Simulation summary

With r²SCAN + T-matrix and Boltzmann transport, we obtain for V_O in ZnInGaO4 (indium gallium zinc oxide) (R3m, rhombohedral) (ordered model, (1 Zn + 3 In)-coordinated O site, neutral, 1e20 defects/cm³, averaged over directions) (remark: this method missed its lab check; the real, disordered material conducts heat much less well; a lower structure may have been missed; this charge state may not be the stable one) a lattice thermal conductivity κL at 200 K of 26.6 W/(m·K), a lattice thermal conductivity κL at 400 K of 13.0 W/(m·K) and a lattice thermal conductivity κL at 600 K of 8.78 W/(m·K).
Calculations on the reaction Mo(cht)(CO)3 → Mo(cht)(CO)2* + CO (Mo(cht)(CO)3 = tricarbonyl(cycloheptatriene)molybdenum) at a full inhibitor layer of butylphosphonic acid (bound by BuPO3H2 + OH* → PC4H10O3* + H2O; 3.4 per nm²) on a-SiO2 slab with 4.1 surface OH per nm² (1.45 nm² cell, gas at 10 Pa) with transition-state theory on ωB97M-V//r²SCAN+rVV10 (remark: not checked against measurements; from a constrained structure, not a true saddle; one patch of a glass that a learned potential made; the slab has a lower form; with estimated vibrations) yield a lg(k/s⁻¹) for the reaction starting from the adsorbed state, 250 °C of -17.6.
With r²SCAN+rVV10, we obtain for tetrakis(dimethylamido)hafnium adsorbed on a full inhibitor layer of ethanethiol (bound by EtSH + OH* → C2H5S* + H2O; 3.3 per nm²) on a-HfO2 slab with 6.7 surface OH per nm² (1.19 nm² cell) (remark: one patch of a glass that a learned potential made) a d(Hf_mol···S_inh), shortest of 3.01 Å, a h(Hf) of the precursor above the uppermost heavy atom of the unperturbed layer of 1.9 Å and a Bader charge of the adsorbate of -0.03 e.
With harmonic transition-state theory on RPBE//rev-vdW-DF2, we obtain for C2H5* dissociation into CH3* and CH2* on Ru(10-15) a log10 of the rate constant of the forward reaction in s⁻¹ at 200 °C of 3.3, a log10 of the rate constant of the forward reaction in s⁻¹ at 300 °C of 5.1, a log10 of the rate constant of the forward reaction in s⁻¹ at 400 °C of 6.5 and a log10 of the reverse rate constant in s⁻¹ at 300 °C, per site at unit coverages of 2.2.
Calculations on the fluorine-aluminum pair (F(i)–Al(Si)) in Si (silicon) (charge 0, atom: F with 1 Si at 1.69 Å and 1 Al at 1.79 Å, part of the defect) with HSE06 ΔSCF on r²SCAN geometries (remark: such values missed their lab check, which had only other elements; one k-point can split like atoms by about 0.3 eV) yield a F 1s XPS chemical shift vs. interstitial F (q = +1) of -0.69 eV.